First-principles data

TbB4 (P4/mbm) was studied in revTPSS, where its elastic constant C33 equals 452 GPa, its elastic constant C44 equals 124 GPa and its elastic constant C66 equals 139 GPa.

antifluorite diberyllium boride (Fm3̄m) was studied in rev-vdW-DF2, where its elastic constant C33 equals 263 GPa, its elastic constant C44 equals 136 GPa and its elastic constant C66 equals 136 GPa.

Within RPBE, orthorhombic gadolinium aluminate is found to have an elastic constant C33 of 334 GPa, an elastic constant C44 of 123 GPa and an elastic constant C66 of 138 GPa.

strontianite (strontium carbonate) (Pnma) was studied in r²SCAN+D4, where its elastic constant C33 equals 111 GPa, its elastic constant C44 equals 39.9 GPa and its elastic constant C66 equals 28.9 GPa.

Within B3LYP, post-perovskite CaPtO₃ is found to have an elastic constant C33 of 325 GPa, an elastic constant C44 of 64.7 GPa and an elastic constant C66 of 73.8 GPa.

Within vdW-DF2, galena (PbS) (Fm-3m) is found to have an elastic constant C33 of 107 GPa, an elastic constant C44 of 19.1 GPa and an elastic constant C66 of 19.1 GPa. In experiments on it, the C44 is 25 GPa (single crystal).

Within LAK, sodium beta-alumina (NaAl₁₁O₁₇) is found to have an elastic constant C33 of 278 GPa, an elastic constant C44 of 41.4 GPa and an elastic constant C66 of 107 GPa. Experimentally, it has a C33 of 245 GPa (beta alumina, single crystal, inelastic neutron scattering), a C44 of 45 GPa (beta alumina, single crystal, optical interferometry) and a C66 of 108 GPa (beta alumina, single crystal, optical interferometry).

Within RPBE, C16 Zr₂Ni (I4/mcm) is found to have an elastic constant C33 of 148 GPa, an elastic constant C44 of 21.2 GPa and an elastic constant C66 of 6.5 GPa. When it is measured, the C33 is 144.8 GPa (single crystal, 293 K), the C44 is 23.99 GPa (single crystal, 293 K) and the C66 is 9.66 GPa (single crystal, 293 K).